Calculated properties

compound & symmetry & case & method & remark & result \\
\hline
alpha-quartz SiO2 & P3221 & Sn on Si's site next to interstitial Cu, charge 0, spin 1/2, about C1 symmetry, nucleus: Sn with 4 O at 1.96 to 2.11 Å, part of the defect and with the most spin & HSE06 & this charge is never the stable one; the isotropic part lacks core polarization & tin-119 hyperfine tensor eigenvalue with the smallest absolute value -15252 MHz; intermediate-magnitude principal value of the ¹¹⁹Sn hyperfine tensor -15268 MHz; principal ¹¹⁹Sn hyperfine coupling constant of largest magnitude -15884 MHz \\
clean (0001) surface of hexagonal La2O3 & - & surface O atom (bonded to O and 4 La; 2.2 Å below the adsorbate-free surface's top heavy atom) beside reacted ClF3 (split into ClF (on La) and 2 × F (on La)), coverage 0.83 per nm² & r2SCAN ΔSCF on r2SCAN+rVV10 geometries & its lab check passed, but had no case like this; the substrate's O line converged slowly; other products may be lower & O 1s initial-state shift vs. the substrate line 2.65 eV \\